First-principles data

Compound, Symmetry, Functional, Result
CuTe₂O₄I, Pca2₁, r2SCAN+rVV10, volumetric mass density 5.72 g/cm³; cohesion energy 3.61 eV/atom
Hf₄Zr₂Sn₃N₄, P6̄m2, r²SCAN, volumetric mass density 10.49 g/cm³; decomposition energy (negative if stable) 135 meV/atom; cohesion energy 6.30 eV/atom; density of states at the Fermi level 0.36 per eV per atom
NiCu₄Zn₄, I4/mmm, r²SCAN, volumetric mass density 8.72 g/cm³; decomposition energy (negative if stable) 30 meV/atom; cohesion energy 3.01 eV/atom; density of states at the Fermi level 0.34 per eV per atom
NaNiAsO₄, R3̄, r2SCAN+U+rVV10, volumetric mass density 3.96 g/cm³; decomposition energy (negative if stable) 1 meV/atom